| Compound | Space group | System | Theory | Result |
|---|---|---|---|---|
| Zr2CrZn | #123 | point defect Ni_Cr, sublattice concentration 1/8 | r2SCAN | density of electronic states g(E) within roughly 0.4 eV on either side of the Fermi level 0.786 states/eV per atom; near-EF spin polarization -28.92 %; largest atomic spin magnetic moment 2.924 Bohr magnetons |
| KHS | #160 | point defect Sr_K, sublattice concentration 1/12 | PBEsol | substitution energy 0.3 eV |